Calculated properties

PBE+D3(BJ) gives monoclinic Ta2Pt2S5Se3 [Pm, #6] a density of 7.762 g/cm³, a mean distance to the nearest neighbour of 2.449 Å, a lattice constant a of 6.021 Å, a lattice constant b of 3.463 Å, a lattice constant c of 12.00 Å and a β of the conventional cell of 100.6 °.

DFT (PBE) gives CsCl-type TiRu (biaxial ε∥ = -1.6%, (001) plane) a density of 8.662 g/cm³, a mean distance to the nearest neighbour of 2.647 Å, a shortest distance from Ti to its first shell of neighbours of 2.647 Å, a longest distance from Ti to its first shell of neighbours of 2.647 Å and a strain normal to the (001) plane of 0.950 %.